Computed values

Q: What does TASK give for V_W near the a-HfO2/1L-WS2 interface (z = 3.1 Å into the ML WS2 from interface 2, site with 6 S nearest neighbours) (remark: one site in one model; shallow levels aren't counted; includes a wider rearrangement of the stack; the carrier is trapped on other atoms nearby)?
A: The stable charge with the Fermi level at the VBM of monolayer WS2 is 3 e and the stable charge with the Fermi level at the CBM of monolayer WS2 is -2 e.